{"formula": "ordered Hf0.5Zr0.5O2", "sg": "Pc", "case": "Ti(Hf)–Al(Hf) complex, polar o-phase, (001) planes stacked Hf/Zr/Hf/Zr, q = -1", "xc": "r2SCAN meta-GGA", "remark": "such values missed their lab check, which had only other elements", "initial-state chemical shift of the hafnium 4f binding energy for one atom 4.3 Å from the centre of the defect, referenced to the perfect lattice [eV]": -0.35, "initial-state chemical shift of the zirconium 3d binding energy for one atom 4.5 Å from the centre of the defect, referenced to the perfect lattice [eV]": -0.20, "initial-state chemical shift of the zirconium 3d binding energy for one atom 5.3 Å from the centre of the defect, referenced to the perfect lattice [eV]": -0.34}